Calculated properties

| compound | space group | system | method | remark | m_h* (harmonic average over directions) [m_e] |
|---|---|---|---|---|---|
| C20H19NO4 | P-1 | -1.2% biaxial strain in the (010) plane | DFT (LDA) | doubtful | 4.106 |
| MgB4 | Pnma, orthorhombic | (100) plane strained biaxially by +1.2% | SCAN+rVV10 | - | 0.302 |
| BiLi9Sb2 | Immm, orthorhombic | - | DFT-r2SCAN | - | 0.276 |
| Zr3HfO8 | P1, triclinic | (001) plane strained biaxially by -0.75% | r2SCAN+rVV10 | - | 1.990 |
| Sn2GeZnO4 | Pm | - | rVV10 | - | 0.621 |
| 9R-BaSiO3 | - | - | SCAN | - | 1.909 |
| ZrPbO3 | P4mm, tetragonal | - | rSCAN | - | 0.599 |
| C8H26Al2N4 | P-1, triclinic | 1.5 GPa | r2SCAN+D3(BJ) | doubtful: the cell isn't fully relaxed | 3.005 |